monoclinic zirconia, Al–N complex (Al_Zr–N_O), charge state +2, at the O site coordinated by 3 Zr at 2.05–2.16 Å | r2SCAN (remark: such values missed their lab check) | oxygen 1s initial-state core-level shift (CLS) in binding energy with respect to the pristine crystal, for the one atom with the lower value among 2 inequivalent types 1.9 Å from the center of the defect: 1.76 eV | initial-state O 1s core-level shift (CLS, binding-energy scale) from pristine bulk for one atom in the shell 1.9 Å from the defect center, higher in value of the shell's 2 site classes: 2.14 eV | mean initial-state O 1s binding energy shift of 2 atoms at 2.4 Å from the defect centre, relative to the pristine crystal: 0.26 eV | oxygen 1s initial-state core-level shift (CLS) in binding energy with respect to the pristine crystal, for the one atom with the lower value among 2 inequivalent types 2.8 Å from the center of the defect: 0.28 eV | initial-state O 1s core-level shift (CLS, binding-energy scale) from pristine bulk for one atom in the shell 2.8 Å from the defect center, higher in value of the shell's 2 site classes: 0.37 eV | mean initial-state O 1s binding energy shift of 2 atoms at 3.1 Å from the defect centre, relative to the pristine crystal: 0.45 eV
alpha-alumina [R3̄c], C–Ge complex (C_O–Ge_Al), defect charge of -1 | r2SCAN (remark: such values missed their lab check) | O 1s initial-state CLS (binding-energy scale, perfect-crystal reference) of one atom at a distance of 3.0 Å from the defect centre: -0.52 eV | O 1s initial-state CLS (binding-energy scale, perfect-crystal reference) of one atom at a distance of 3.1 Å from the defect centre: -0.61 eV | O 1s initial-state CLS (binding-energy scale, perfect-crystal reference) of one atom at a distance of 3.4 Å from the defect centre: -0.84 eV | O 1s initial-state CLS (binding-energy scale, perfect-crystal reference) of one atom at a distance of 3.5 Å from the defect centre: -0.78 eV
HfZrO4 [Pc], interstitial O next to interstitial O, polar orthorhombic phase, Hf and Zr in alternate (001) planes, charge 0, on the O site with 2 Zr at 2.04 to 2.16 Å and 1 Hf at 2.13 Å | r2SCAN (remark: such values missed their lab check) | O 1s initial-state CLS (binding-energy scale, perfect-crystal reference) of one atom at a distance of 4.7 Å from the defect centre: 0.17 eV | O 1s initial-state CLS (binding-energy scale, perfect-crystal reference) of one atom at a distance of 5.7 Å from the defect centre: 0.18 eV
alpha-quartz silica, Zr–H complex (Zr_Si–Hᵢ), defect charge of -1 | r2SCAN (remark: such values missed their lab check) | O 1s initial-state CLS (binding-energy scale, perfect-crystal reference) of one atom at a distance of 3.0 Å from the defect centre: -1.20 eV | O 1s initial-state CLS (binding-energy scale, perfect-crystal reference) of one atom at a distance of 3.2 Å from the defect centre: -0.77 eV | O 1s initial-state CLS (binding-energy scale, perfect-crystal reference) of one atom at a distance of 3.6 Å from the defect centre: -0.78 eV | O 1s initial-state CLS (binding-energy scale, perfect-crystal reference) of one atom at a distance of 3.7 Å from the defect centre: -1.80 eV
m-hafnium oxide, W–O complex (W_Hf–Oᵢ), defect charge of 0 | r2SCAN (remark: such values missed their lab check) | O 1s initial-state CLS (binding-energy scale, perfect-crystal reference) of one atom at a distance of 3.0 Å from the defect centre: 0.25 eV | O 1s initial-state CLS (binding-energy scale, perfect-crystal reference) of one atom at a distance of 3.1 Å from the defect centre: 0.07 eV | oxygen 1s initial-state core-level shift (CLS) in binding energy with respect to the pristine crystal, for the one atom with the lower value among 2 inequivalent types 3.2 Å from the center of the defect: -0.15 eV | initial-state O 1s core-level shift (CLS, binding-energy scale) from pristine bulk for one atom in the shell 3.2 Å from the defect center, higher in value of the shell's 2 site classes: -0.02 eV | O 1s initial-state CLS (binding-energy scale, perfect-crystal reference) of one atom at a distance of 3.3 Å from the defect centre: -0.08 eV | O 1s initial-state CLS (binding-energy scale, perfect-crystal reference) of one atom at a distance of 3.4 Å from the defect centre: -0.15 eV
monoclinic gallium oxide, As atom occupying a Ga lattice site (As_Ga), charge state +2, at the Ga site coordinated by 4 O at 1.84–1.87 Å | r2SCAN (remark: such values missed their lab check) | oxygen 1s initial-state core-level shift (CLS) in binding energy with respect to the pristine crystal, for the one atom with the lower value among 2 inequivalent types 1.7 Å from the center of the defect: 1.77 eV | oxygen 1s initial-state chemical shift in binding energy, referenced to the perfect lattice and averaged over the 3 atoms in the higher-valued of 2 distinct sets lying 1.7 Å from the centre of the defect: 2.19 eV | initial-state ΔEB(O 1s) w.r.t. perfect crystal (avg. of 2 atoms at r = 3.3 Å from defect center, lower-valued of 2 site types at this r): 0.59 eV | initial-state O 1s core-level shift (CLS, binding-energy scale) from pristine bulk for one atom in the shell 3.3 Å from the defect center, higher in value of the shell's 2 site classes: 0.73 eV | mean initial-state O 1s binding energy shift of 3 atoms at 3.4 Å from the defect centre, relative to the pristine crystal: 0.68 eV